Computed values

[harmonic transition-state theory on RPBE//rev-vdW-DF2] decomposition of AlH(CH3)2* to AlH(CH3)* + CH3* on Cl-covered Al/Ir-terminated IrAl(110) at 7.8 Cl/nm², simulation cell of 1.02 nm² in the surface plane (remark: the layer rearranges into a higher form than its reference, and a lower one may exist; the saddle has no imaginary mode on a rigid slab; the surface itself rearranges; the barrier may be too low, as DFT didn't follow the whole path): log10 of the reverse reaction rate per site in s⁻¹ at unit coverages and 300 °C = 4.1
[PBEsol on HSE06 geometries] monoclinic HfO2 in P21/c, Si on Hf's site next to W on Hf's site, charge +1, spin 1/2, about C1 symmetry: N↑ − N↓ summed over all Hf atoms = 0.07 electrons, N↑ − N↓ summed over all O atoms = 0.26 electrons, N↑ − N↓ summed over all Si atoms = 0.00 electrons, N↑ − N↓ summed over all W atoms = 0.67 electrons
[HSE06 on r2SCAN geometries] amorphous phase of In-Ga-Zn-O with 10:1:1 cation stoichiometry, O atom (bonded to 4 In; 3.83 Å from the defect) at an O vacancy holding two H (charge +2; as one H on metal and a hydroxyl; the missing O was bonded to 2 In and 1 Ga; nearest metals Ga at 1.8 Å, In at 2.0 Å, In at 2.3 Å, In at 3.2 Å and In at 3.5 Å) (remark: such values missed their lab check; a learned potential made the glass): ¹⁷O QCC (C_Q) = 3.42 MHz
[optB88-vdW on rev-vdW-DF2 geometries] Pt(111) (clean surface), ordered monolayer of the thiol C12H23F3S (R-SH → RS* + ½ H2, R = 12,12,12-trifluorododecyl), packing density 5 molecules/nm², 1 per supercell (remark: this kind of calculation missed its lab check; such changes were mostly too negative; noisy by about 0.05 eV): work function shift relative to the uncoated surface = -0.54 eV